Computed values

[r2SCAN + dilute-defect thermodynamics] Al-Y compound Al3Y (P6_3/mmc), 0.2 atomic percent excess aluminum (remark: this method missed its lab check on diffusion in compounds; a lower path may exist): Ea,eff for V_Y-mediated diffusion along [001] at 300 °C (formation + migration) = 4.29 eV, effective diffusion activation energy parallel to c at 300 °C, divacancy mechanism, including formation and migration terms = 4.23 eV, effective diffusion activation energy, interstitial Y, c direction, 300 °C, including formation and migration contributions = 8.24 eV